Simulation summary

- Al3 Ga3 In1 P4 Sb3 (Cm, no. 8): DFT-LDA (remark: doubtful: it includes the strain energy of another functional's geometry) ΔH_mix relative to InGa6P4Sb3 (Cm) and InAl6P4Sb3 (Cm) 1.820 meV per atom